Computed values

Calculations on V3W4Mo4 (C2/m) with r²SCAN yield an interband ε2 (0.5 eV) of 85, an interband ε2 (0.75 eV) of 47, an interband ε2 (1 eV) of 44, an interband ε2 (1.25 eV) of 39, an interband ε2 (1.5 eV) of 33 and an interband ε2 (2 eV) of 25.
With r²SCAN, we obtain for K4Pa3SnO12 (Im-3m) an interband ε2 (0.5 eV) of 2.7, an interband ε2 (0.75 eV) of 0.74, an interband ε2 (1 eV) of 0.62, an interband ε2 (1.25 eV) of 0.75, an interband ε2 (1.5 eV) of 0.62 and an interband ε2 (2 eV) of 0.35.
With r²SCAN, we obtain for Ti2NiAs (P2_1/m) an interband ε2 (0.5 eV) of 64, an interband ε2 (0.75 eV) of 52, an interband ε2 (1 eV) of 28, an interband ε2 (1.25 eV) of 20, an interband ε2 (1.5 eV) of 22 and an interband ε2 (2 eV) of 20.
With r²SCAN, we obtain for Sc3PtSn3 (C2/m) an interband ε2 (0.5 eV) of 66, an interband ε2 (0.75 eV) of 49, an interband ε2 (1 eV) of 22, an interband ε2 (1.25 eV) of 20, an interband ε2 (1.5 eV) of 19 and an interband ε2 (2 eV) of 17.
With r²SCAN, we obtain for BaPd4BiP2 (P4/mmm) an interband ε2 (0.5 eV) of 31, an interband ε2 (0.75 eV) of 19, an interband ε2 (1 eV) of 18, an interband ε2 (1.25 eV) of 24, an interband ε2 (1.5 eV) of 25 and an interband ε2 (2 eV) of 12.
Calculations on TiRh4Zn2Sn (P4/mmm) with r²SCAN yield an interband ε2 (3 eV) of 22 and an interband ε2 (5 eV) of 8.5.
Calculations on LaScGaAl (F-43m) with r²SCAN yield an interband ε2 (3 eV) of 15 and an interband ε2 (5 eV) of 3.9.
With r²SCAN, we obtain for C14 Laves phase KAu2 an interband ε2 (3 eV) of 8.5 and an interband ε2 (5 eV) of 3.8.
With r²SCAN, we obtain for LaMgCu2Ge2 (P-3m1) an interband ε2 (0.5 eV) of 44, an interband ε2 (0.75 eV) of 18, an interband ε2 (1 eV) of 16, an interband ε2 (1.25 eV) of 15, an interband ε2 (1.5 eV) of 15 and an interband ε2 (2 eV) of 15.
Calculations on MgIrZnSi (P-6m2) with r²SCAN yield an interband ε2 (0.5 eV) of 6.4, an interband ε2 (0.75 eV) of 9.5, an interband ε2 (1 eV) of 6.0, an interband ε2 (1.25 eV) of 6.8, an interband ε2 (1.5 eV) of 15 and an interband ε2 (2 eV) of 12.
With r²SCAN, we obtain for TiCrSi (P-62m) an interband ε2 (0.5 eV) of 39, an interband ε2 (0.75 eV) of 27, an interband ε2 (1 eV) of 26, an interband ε2 (1.25 eV) of 28, an interband ε2 (1.5 eV) of 37 and an interband ε2 (2 eV) of 22.
Calculations on YSc2S2 (R-3m) with r²SCAN yield an interband ε2 (0.5 eV) of 52, an interband ε2 (0.75 eV) of 42, an interband ε2 (1 eV) of 34, an interband ε2 (1.25 eV) of 24, an interband ε2 (1.5 eV) of 17 and an interband ε2 (2 eV) of 9.7.
Calculations on Nb2MoRh (P4/mmm) with r²SCAN yield an interband ε2 (0.5 eV) of 63, an interband ε2 (0.75 eV) of 52, an interband ε2 (1 eV) of 45, an interband ε2 (1.25 eV) of 44, an interband ε2 (1.5 eV) of 43 and an interband ε2 (2 eV) of 46.
With r²SCAN, we obtain for CaNiIn4 (Cmcm) an interband ε2 (0.5 eV) of 79, an interband ε2 (0.75 eV) of 46, an interband ε2 (1 eV) of 37, an interband ε2 (1.25 eV) of 35, an interband ε2 (1.5 eV) of 35 and an interband ε2 (2 eV) of 22.
Calculations on Zr3RuRh2 (P4/mmm) with r²SCAN yield an interband ε2 (0.5 eV) of 73, an interband ε2 (0.75 eV) of 39, an interband ε2 (1 eV) of 24, an interband ε2 (1.25 eV) of 18, an interband ε2 (1.5 eV) of 16 and an interband ε2 (2 eV) of 13.
Calculations on Ca6Au5 (Immm) with r²SCAN yield an interband ε2 (3 eV) of 5.2 and an interband ε2 (5 eV) of 5.3.
Calculations on Ni8Si2B (C2/m) with r²SCAN yield an interband ε2 (3 eV) of 12 and an interband ε2 (5 eV) of 8.3.
Calculations on VRuRhGa (F-43m) with r²SCAN yield an interband ε2 (3 eV) of 33 and an interband ε2 (5 eV) of 9.7.
With r²SCAN, we obtain for Hf6C4P (Cmcm) an interband ε2 (3 eV) of 13 and an interband ε2 (5 eV) of 8.9.
Calculations on Sr3Ag4Sn4 (Immm) with r²SCAN yield an interband ε2 (0.5 eV) of 34, an interband ε2 (0.75 eV) of 34, an interband ε2 (1 eV) of 27, an interband ε2 (1.25 eV) of 18, an interband ε2 (1.5 eV) of 13 and an interband ε2 (2 eV) of 11.
With r²SCAN, we obtain for CaLa7 (Fm-3m) an interband ε2 (0.5 eV) of 161, an interband ε2 (0.75 eV) of 75, an interband ε2 (1 eV) of 47, an interband ε2 (1.25 eV) of 43, an interband ε2 (1.5 eV) of 32 and an interband ε2 (2 eV) of 18.
With r²SCAN, we obtain for CaCu6Zn6 (Immm) an interband ε2 (0.5 eV) of 168, an interband ε2 (0.75 eV) of 89, an interband ε2 (1 eV) of 51, an interband ε2 (1.25 eV) of 33, an interband ε2 (1.5 eV) of 21 and an interband ε2 (2 eV) of 10.
Calculations on BaCu4SbAs2 (P4/mmm) with r²SCAN yield an interband ε2 (0.5 eV) of 40, an interband ε2 (0.75 eV) of 28, an interband ε2 (1 eV) of 22, an interband ε2 (1.25 eV) of 18, an interband ε2 (1.5 eV) of 12 and an interband ε2 (2 eV) of 6.7.
Calculations on LaAuIn (P-62m) with r²SCAN yield an interband ε2 (3 eV) of 11 and an interband ε2 (5 eV) of 7.0.